{"formula": "orthorhombic ZrHfCo4Si4", "sg": "Cmmm, #65", "xc": "PBE", "bulk modulus [GPa]": 188}
{"formula": "GaAlS3", "sg": "Cc", "xc": "PET-MAD-S 1.6 (machine-learned potential)", "bulk modulus [GPa]": 37}